First-principles data

ordered inverse spinel Mg₂MnO₄
functional: r²SCAN+U
frequency of the highest phonon mode: 742 cm-1
ωLO,max at Γ: 739 cm-1
centroid of the phonon DOS: 424 cm-1
Debye characteristic temperature from the first moment of the phonon spectrum: 814 K
maximum phonon gap: 0 cm-1
zero-point vibrational energy: 78.9 meV per atom

orthorhombic Cs₂CoSe₂ (Ibam)
functional: r²SCAN+rVV10
frequency of the highest phonon mode: 239 cm-1
ωLO,max at Γ: 239 cm-1

monoclinic Sr₂Bi₂O₂Se₃ (C2/m)
functional: r2SCAN meta-GGA
frequency of the highest phonon mode: 572 cm-1
ωLO,max at Γ: 572 cm-1
centroid of the phonon DOS: 166 cm-1
Debye characteristic temperature from the first moment of the phonon spectrum: 319 K
maximum phonon gap: 150 cm-1
zero-point vibrational energy: 30.9 meV per atom

CuSeO4 (Pnma)
functional: r2SCAN meta-GGA
frequency of the highest phonon mode: 951 cm-1
ωLO,max at Γ: 951 cm-1
centroid of the phonon DOS: 387 cm-1
Debye characteristic temperature from the first moment of the phonon spectrum: 742 K
maximum phonon gap: 142 cm-1
zero-point vibrational energy: 71.9 meV per atom

monoclinic Na₂Tl₂B₁₀O₁₇ (C2/c)
functional: r2SCAN meta-GGA
frequency of the highest phonon mode: 1509 cm-1
ωLO,max at Γ: 1498 cm-1
centroid of the phonon DOS: 617 cm-1
Debye characteristic temperature from the first moment of the phonon spectrum: 1184 K
maximum phonon gap: 105 cm-1
zero-point vibrational energy: 114.8 meV per atom

Mo(PO4)F (C2/m)
functional: r²SCAN+U
frequency of the highest phonon mode: 1232 cm-1
ωLO,max at Γ: 1230 cm-1
centroid of the phonon DOS: 467 cm-1
Debye characteristic temperature from the first moment of the phonon spectrum: 895 K
maximum phonon gap: 284 cm-1
zero-point vibrational energy: 86.8 meV per atom

NiAs-type manganese bismuth
functional: r2SCAN meta-GGA
frequency of the highest phonon mode: 205 cm-1
centroid of the phonon DOS: 110 cm-1
Debye characteristic temperature from the first moment of the phonon spectrum: 211 K
maximum phonon gap: 35 cm-1
zero-point vibrational energy: 20.4 meV per atom
isochoric specific heat capacity (298 K): 0.184 J g⁻¹ K⁻¹
measured: Debye temperature = 145 K (low-temperature phase (LTP), calorimetric, approximate, from 1.2-10 K heat capacity)

Ni2HfGa (Fm-3m)
functional: r2SCAN meta-GGA
frequency of the highest phonon mode: 209 cm-1
centroid of the phonon DOS: 145 cm-1
Debye characteristic temperature from the first moment of the phonon spectrum: 277 K
maximum phonon gap: 0 cm-1
zero-point vibrational energy: 26.9 meV per atom
isochoric specific heat capacity (298 K): 0.261 J g⁻¹ K⁻¹

K2NiAs2 (Cmcm)
functional: r²SCAN+rVV10
frequency of the highest phonon mode: 337 cm-1
ωLO,max at Γ: 337 cm-1
centroid of the phonon DOS: 136 cm-1
Debye characteristic temperature from the first moment of the phonon spectrum: 261 K
maximum phonon gap: 24 cm-1
zero-point vibrational energy: 25.3 meV per atom

cubic Ca₆MnO₈ (Fm-3m)
functional: r²SCAN+U
frequency of the highest phonon mode: 580 cm-1
ωLO,max at Γ: 579 cm-1
centroid of the phonon DOS: 325 cm-1
Debye characteristic temperature from the first moment of the phonon spectrum: 623 K
maximum phonon gap: 0 cm-1
zero-point vibrational energy: 60.4 meV per atom

rhombohedral Y₆ZrO₁₂ (R-3)
functional: r2SCAN meta-GGA
remark: may be too low, without LO-TO splitting
frequency of the highest phonon mode: 702 cm-1

monoclinic DyTaO₄ (dysprosium tantalate) (P2/c)
functional: r2SCAN meta-GGA
frequency of the highest phonon mode: 833 cm-1
ωLO,max at Γ: 833 cm-1
centroid of the phonon DOS: 362 cm-1
Debye characteristic temperature from the first moment of the phonon spectrum: 695 K
maximum phonon gap: 0 cm-1
zero-point vibrational energy: 67.4 meV per atom

monazite-type calcium sulfate
functional: r2SCAN meta-GGA
frequency of the highest phonon mode: 1254 cm-1
ωLO,max at Γ: 1254 cm-1
centroid of the phonon DOS: 489 cm-1
Debye characteristic temperature from the first moment of the phonon spectrum: 937 K
maximum phonon gap: 325 cm-1
zero-point vibrational energy: 90.9 meV per atom

triclinic Au(AsF₆)₂ (P-1)
functional: r²SCAN+rVV10
frequency of the highest phonon mode: 782 cm-1
ωLO,max at Γ: 782 cm-1
centroid of the phonon DOS: 334 cm-1
Debye characteristic temperature from the first moment of the phonon spectrum: 640 K
maximum phonon gap: 97 cm-1
zero-point vibrational energy: 62.1 meV per atom

minyulite (KAl₂(PO₄)₂(OH)·4H₂O)
functional: r²SCAN+rVV10
frequency of the highest phonon mode: 3802 cm-1
ωLO,max at Γ: 3802 cm-1
centroid of the phonon DOS: 894 cm-1
Debye characteristic temperature from the first moment of the phonon spectrum: 1715 K
maximum phonon gap: 1536 cm-1
zero-point vibrational energy: 166.2 meV per atom

C8H8Cl2CoN2S2 (C2/c)
functional: r²SCAN+rVV10
frequency of the highest phonon mode: 3490 cm-1
centroid of the phonon DOS: 990 cm-1
Debye characteristic temperature from the first moment of the phonon spectrum: 1899 K
maximum phonon gap: 1503 cm-1
zero-point vibrational energy: 184.1 meV per atom
isochoric specific heat capacity (298 K): 0.811 J g⁻¹ K⁻¹

monoclinic Ca(BF₄)₂ (calcium tetrafluoroborate) (C2/c)
functional: r2SCAN meta-GGA
frequency of the highest phonon mode: 1176 cm-1
ωLO,max at Γ: 1176 cm-1

orthorhombic HgZn₃S₄ (Pmn2₁)
functional: r2SCAN meta-GGA
frequency of the highest phonon mode: 340 cm-1
ωLO,max at Γ: 340 cm-1
centroid of the phonon DOS: 196 cm-1
Debye characteristic temperature from the first moment of the phonon spectrum: 376 K
maximum phonon gap: 58 cm-1
zero-point vibrational energy: 36.4 meV per atom

VN (I41md)
functional: r2SCAN meta-GGA
remark: may be too low, without LO-TO splitting
frequency of the highest phonon mode: 687 cm-1

Ba2PbO3 (P-1)
functional: r2SCAN meta-GGA
frequency of the highest phonon mode: 574 cm-1
ωLO,max at Γ: 574 cm-1
centroid of the phonon DOS: 199 cm-1
Debye characteristic temperature from the first moment of the phonon spectrum: 382 K
maximum phonon gap: 41 cm-1
zero-point vibrational energy: 37.0 meV per atom

RbTmS2 (R-3m)
functional: r²SCAN+rVV10
frequency of the highest phonon mode: 302 cm-1
ωLO,max at Γ: 302 cm-1
centroid of the phonon DOS: 163 cm-1
Debye characteristic temperature from the first moment of the phonon spectrum: 312 K
maximum phonon gap: 37 cm-1
zero-point vibrational energy: 30.3 meV per atom

ThAu (Cmcm)
functional: r2SCAN meta-GGA
frequency of the highest phonon mode: 119 cm-1

BaPdRuO6 (P312)
functional: r2SCAN meta-GGA
remark: has imaginary modes; may be too low, without LO-TO splitting
frequency of the highest phonon mode: 677 cm-1

monoclinic MnBr₂·2H₂O (C2/m)
functional: r²SCAN+U+rVV10
frequency of the highest phonon mode: 3662 cm-1